First-principles data

optB88-vdW run on TiSnS2Se2 (Pm), sheet, 2 layers (remark: doubtful: it includes the strain energy of another functional's geometry) finished: energy of cleavage = 0.31 J/m²
PBE+D3(BJ) run on BiSb5Te9 (Cm), two-dimensional (2D) nanosheet, 1L finished: energy of cleavage = 0.45 J/m²
PBE+D3(BJ) run on 2H-niobium(IV) sulfide (P63/mmc), two-dimensional (2D) nanosheet, 1L finished: energy of cleavage = 0.52 J/m²
PBE+D3(BJ) run on WTaS4 (C2/m), two-dimensional (2D) nanosheet, 2 ML finished: energy of cleavage = 0.61 J/m²
LDA run on SnSSe (P-3m1), two-dimensional (2D) nanosheet, 3 ML finished: energy of cleavage = 0.18 J/m²
r2SCAN+D3(BJ) run on Ga2In4TeSe5 (Cm), two-dimensional (2D) nanosheet, 2 ML finished: energy of cleavage = 0.26 J/m²
MACE-MPA-0+D3(BJ) (machine-learned potential) run on tetradymite (Bi2Te2S) (R-3m), two-dimensional (2D) nanosheet, 2 ML finished: energy of cleavage = 0.42 J/m²
rev-vdW-DF2 run on graphite (C) (P63/mmc), sheet, 2 layers finished: energy of cleavage = 0.40 J/m²
MACE-MPA-0+D3(BJ) (machine-learned potential) run on GeP (C2/m), sheet, 2 layers finished: energy of cleavage = 0.58 J/m²
PBE+D3(BJ) run on δ-GaSe (P63mc), sheet, 1 layer finished: energy of cleavage = 0.30 J/m²
PBE+D3(BJ) run on Janus PtSSe (P3m1), sheet, 3 layers finished: energy of cleavage = 0.74 J/m²
PBE+D3(BJ) run on InSbTe3 (R3m), two-dimensional (2D) nanosheet, 2 ML finished: energy of cleavage = 0.48 J/m²
PBE+D3(BJ) run on VSn2S3Se3 (Cm), sheet, 1 layer finished: energy of cleavage = 0.38 J/m²
PBE+D3(BJ) run on GaTlSeTe (R3m), two-dimensional (2D) nanosheet, 1L finished: energy of cleavage = 0.38 J/m²
PBE+D3(BJ) run on Ge2CO2 (I-4m2), two-dimensional (2D) nanosheet, 3 ML finished: energy of cleavage = 0.38 J/m²
r2SCAN+D3(BJ) run on 2H-SnS2 (P-3m1), sheet, 1 layer (remark: doubtful: it includes the strain energy of another functional's geometry) finished: energy of cleavage = 0.27 J/m²
PET-OMAD-S+D3(BJ) (machine-learned potential) run on ordered In0.5Ga0.5S0.5Se0.5 (R3m), two-dimensional (2D) nanosheet, 2 ML finished: energy of cleavage = 0.48 J/m²
rVV10 run on plumbous oxide (P4/nmm), two-dimensional (2D) nanosheet, 1L finished: energy of cleavage = 0.44 J/m²
LDA run on Bi2S3 (R-3m), sheet, 3 layers finished: energy of cleavage = 0.28 J/m²
PBE+D3(BJ) run on 1T-HfS2 (P-3m1), sheet, 2 layers finished: energy of cleavage = 0.41 J/m²
PBE+D3(BJ) run on lead(IV) fluoride (I4/mmm), two-dimensional (2D) nanosheet, 1L finished: energy of cleavage = 0.26 J/m²
LDA run on GeBiSbTe4 (R3m), two-dimensional (2D) nanosheet, 1L finished: energy of cleavage = 0.32 J/m²
GGA-PBE run on PdTa2Se6 (C2/m), two-dimensional (2D) nanosheet, 2 ML (remark: doubtful: it includes the strain energy of another functional's geometry) finished: energy of cleavage = -0.10 J/m²
vdW-DF-C09 run on ZrSSe (P3m1), two-dimensional (2D) nanosheet, 1L finished: energy of cleavage = 0.45 J/m²